an OSc2Sn2Ti2(100) slab in I4/mmm, No. 139 (d_slab = 10.3 Å) was studied in r²SCAN, where its mean density of states in a window of roughly ±0.2 eV centred on E_F equals 0.988 states/eV per atom.
A thin (100)-oriented layer of AlNiRhY2 (~8 Å thick, indexed on the ordered crystal's axes, outermost Al replaced by Ga) was studied in r²SCAN, where its mean density of states in a window of roughly ±0.2 eV centred on E_F equals 0.816 states/eV per atom.
Within r²SCAN, a Mg3Ni4Ti(110) slab in P4/mmm, No. 123 (d_slab = 8.4 Å) is found to have a mean density of states in a window of roughly ±0.2 eV centred on E_F of 0.628 states/eV per atom.
ReO3 in P6/mmm was studied in PBEsol, where its mean density of states in a window of roughly ±0.2 eV centred on E_F equals 0.195 states/eV per atom and its mean Fermi velocity ⟨v_F⟩ equals 7.513 10⁵ m/s.